Simulation summary

| compound | system | functional | remark | result |
|---|---|---|---|---|
| amorphous InGaZnO4 | Ga atom (bonded to 4 O; 3.49 Å from the defect) at interstitial H (charge +1; as a hydroxyl; nearest metals Ga at 2.4 Å, Ga at 2.6 Å, In at 2.7 Å, In at 2.8 Å and In at 2.8 Å) | r2SCAN | such values missed their lab check; a learned potential made the glass | ⁷¹Ga quadrupolar coupling constant C_Q 18.4 MHz; η (EFG) 0.86 |
| amorphous multicomponent oxide with In, Ga and Zn cations in a mole ratio of 1:3:2 | Ga atom (with a share of the trapped electrons; neighbours O at 1.84, 1.89 and 1.91 Å; nearest metal In at 2.70 Å; 1.37 Å from the defect) at an O vacancy holding one H (charge -1; as H on metal; the missing O was bonded to 3 Ga; nearest metals Ga at 1.4 Å, In at 2.1 Å, Zn at 2.4 Å, Ga at 3.3 Å and Ga at 3.4 Å) | r2SCAN | such values missed their lab check; a learned potential made the glass; metals trap two of the electrons, and in HSE06 such forms are almost never as stable as charge +1 | ⁷¹Ga quadrupolar coupling constant C_Q 14.4 MHz; η (EFG) 0.82 |
| a-InGaO (In:Ga = 1:1) | Ga atom (bonded to 4 O; 3.94 Å from the defect) at an O vacancy (charge 0; the missing O was bonded to 2 In and 1 Ga; nearest metals In at 1.6 Å, In at 1.8 Å, Ga at 2.2 Å, Ga at 3.6 Å and Ga at 3.7 Å) | LAK on r²SCAN geometries | such values missed their lab check; a learned potential made the glass | ⁷¹Ga quadrupolar coupling constant C_Q 6.9 MHz |
| amorphous Ga2O3 | Ga atom (bonded to 5 O at 1.81 to 2.09 Å), defect-free, quenched sample 3 | HSE06 on r²SCAN geometries | such values missed their lab check; a learned potential made the glass | ⁷¹Ga quadrupolar coupling constant C_Q -24.2 MHz |
| a-GaZnO (Ga:Zn = 2:1) | Ga atom (bonded to 5 O; 2.88 Å from the defect) at interstitial H (charge -1; as a hydroxyl; nearest metals Ga at 2.4 Å, Zn at 2.4 Å, Ga at 2.7 Å, Ga at 2.9 Å and Ga at 2.9 Å) | r2SCAN | such values missed their lab check; a learned potential made the glass; metals trap two of the electrons, and in HSE06 such forms are almost never as stable as charge +1; includes a lasting rearrangement of the glass; the sign means little, as η is near 1 | ⁷¹Ga quadrupolar coupling constant C_Q 17.9 MHz; η (EFG) 0.91 |
| amorphous multicomponent oxide with In, Ga and Zn cations in a mole ratio of 2:1:1 | Ga atom (bonded to 5 O; 2.51 Å from the defect) at an O vacancy holding one H (charge +1; as H on metal; the missing O was bonded to 1 In, 1 Ga and 1 Zn; nearest metals Zn at 1.7 Å, In at 2.1 Å, Ga at 2.5 Å, Ga at 3.0 Å and Zn at 3.6 Å) | r2SCAN | such values missed their lab check; a learned potential made the glass; includes a lasting rearrangement of the glass | ⁷¹Ga quadrupolar coupling constant C_Q 11.6 MHz; η (EFG) 0.87 |